{"compound": "AgCuAl2O4", "space_group": "P-6m2", "system": "(11-20) surface, 7.3 Å film", "method": "PBE", "surface energy γ [J/m2]": 1.21}
{"compound": "ordered Sn₀.₅Ge₀.₅Te", "space_group": "Cm", "system": "(010)-oriented surface, 4.3 Å slab", "method": "PBEsol", "surface energy γ [J/m2]": 0.27}
{"compound": "wurtzite indium nitride", "system": "(112̄0)-oriented surface, 7.2 Å slab", "method": "PBEsol+D3", "remark": "doubtful: it includes the strain energy of another functional's geometry", "surface energy γ [J/m2]": 1.57}
{"compound": "MnNiTe₂", "space_group": "R3̄m", "system": "(112̄0)-oriented surface, 7.6 Å slab", "method": "AM05", "remark": "doubtful: it includes the strain energy of another functional's geometry", "surface energy γ [J/m2]": 0.67}
{"compound": "CaV₂As₂", "space_group": "P3̄m1", "system": "(112̄0)-oriented surface, 3.9 Å slab", "method": "PET-OMat-S (machine-learned potential)", "surface energy γ [J/m2]": 1.08}
{"compound": "C₃Si", "space_group": "R3m", "system": "(112̄0)-oriented surface, 8.5 Å slab", "method": "Tersoff (force field)", "surface energy γ [J/m2]": 0.77}
{"compound": "CsCl-type LaHg", "space_group": "Pm3̄m", "system": "(110)-oriented surface, 13.8 Å slab", "method": "PBEsol", "remark": "doubtful: it includes the strain energy of another functional's geometry", "surface energy γ [J/m2]": 0.79}
{"compound": "ordered HgS₀.₅Te₀.₅", "space_group": "R3m", "system": "(112̄0)-oriented surface, 6.6 Å slab", "method": "LDA", "remark": "doubtful: it includes the strain energy of another functional's geometry", "surface energy γ [J/m2]": 0.26}
{"compound": "YSc5N6", "space_group": "C2/m", "system": "(100) surface, 4.9 Å film", "method": "PBE", "surface energy γ [J/m2]": 2.95}
{"compound": "ordered Ga₀.₅Al₀.₅P₀.₅Sb₀.₅", "space_group": "R3m", "system": "(112̄0)-oriented surface, 8.2 Å slab", "method": "PET-MAD-S 1.6 (machine-learned potential)", "surface energy γ [J/m2]": 0.69}
{"compound": "ferroelectric lithium niobate", "space_group": "R3c", "system": "(112̄0)-oriented surface, 5.1 Å slab", "method": "r2SCAN", "surface energy γ [J/m2]": 1.02}
{"compound": "InAlNSb", "space_group": "P3m1", "system": "(112̄0)-oriented surface, 3.9 Å slab", "method": "r2SCAN", "remark": "doubtful: it includes the strain energy of another functional's geometry", "surface energy γ [J/m2]": 0.20}